formula; symmetry; functional; enthalpy of formation [eV atom⁻¹]
Cu2ZnBr4; I-42m; MACE-MPA-0+D3(BJ) (machine-learned potential); -0.7